DFT results

formula  symmetry  case  method  remark  A$_{iso}$(²⁹Si) [MHz]  A$_{dip}$(²⁹Si) (A∥ = A$_{iso}$ + 2A_dip) [MHz]
low quartz (SiO$_2$)  -  vanadium incorporated on the silicon sublattice, charge -1, spin 1, about C2 symmetry, nucleus: Si with 4 O at 1.58 to 1.63 Å, 3.16 Å from the atom with the most spin, mean of 2 alike, the higher in isotropic coupling's size of 2 such  PBEsol on HSE06 geometries  the isotropic part lacks core polarization  -9.26  -0.78
β-Si$_3$N$_4$  -  platinum interstitial (Pt$_{\mathrm{i}}$), charge -1, spin 1/2, about C3h symmetry, nucleus: Si with 4 N at 1.73 to 1.74 Å, 6.06 Å from the atom with the most spin, mean of 6 alike  PBEsol on HSE06 geometries  this charge is never the stable one; the isotropic part lacks core polarization  -1.89  -0.05
diamond cubic Si  Fd-3m  interstitial C next to interstitial H, charge 0, spin 1/2, about C1 symmetry, nucleus: Si with 1 C at 1.84 Å and 2 Si at 2.28 Å, with the most spin  PBEsol on HSE06 geometries  the isotropic part lacks core polarization  -111  -34.5
4H-SiC  -  vacancy–arsenic complex (Va$_{\mathrm{Si}}$–As$_{\mathrm{Si}}$), 4H polytype, charge -2, spin 1/2, on the quasi-cubic site of Si and the quasi-cubic site of Si, about C1 symmetry, nucleus: Si with 4 C at 1.84 to 1.90 Å, 1.84 Å from the atom with the most spin  r2SCAN on HSE06 geometries  the isotropic part lacks core polarization  30.1  1.06